DFT results

Si (P63/mmc, no. 194), substitutional bismuth atom occupying the silicon site at the (0001) stacking fault of type I3 (T2), charge +1, relative to its site in the bulk by r²SCAN (VASP) (remark: not checked against measurements) -> E_site at d = 1.2 Å from the fault center (hexagonal layer) -0.012 eV, E_seg (cubic stacking, 2.0 Å from the fault midplane) 0.062 eV, E_seg (cubic stacking, 4.3 Å from the fault midplane) 0.062 eV, E_site at d = 5.1 Å from the fault center (hexagonal layer) -0.004 eV, E_site at d = 13.8 Å from the fault center (hexagonal layer) -0.001 eV
GaAs (F-43m, no. 216), Cd solute atom at an Ga lattice site, coherent TB on (111),, a rotation twin, charge -1, relative to its site in the bulk on the polar fault's lower-energy side by PBEsol on rescaled r²SCAN geometries (VASP) (remark: not checked against measurements; uncertain by about 0.005 eV from the potential step across the fault) -> site energy at 1.2 Å from the fault center toward the anion face (hexagonal stacking) -0.018 eV, E_seg (cubic stacking, 2.0 Å from the fault midplane toward the cation face) 0.001 eV
SiC (F-43m, no. 216), As_C at the ISF on the (111) plane, charge +1, relative to its site in the bulk on the polar fault's lower-energy side by r²SCAN (VASP) (remark: not checked against measurements; uncertain by about 0.01 eV from the potential step across the fault) -> site energy at 0.3 Å from the fault center toward the anion face (hexagonal stacking) 0.135 eV, site energy ΔE in a hexagonal (h) stacking environment, 2.2 Å from the centre of the planar defect towards the cation-terminated face -0.021 eV, site energy at 2.8 Å from the fault center toward the anion face (cubic stacking) 0.239 eV, E_seg (cubic stacking, 4.7 Å from the fault midplane toward the cation face) -0.044 eV, E_seg (cubic stacking, 12.3 Å from the fault midplane toward the cation face) -0.001 eV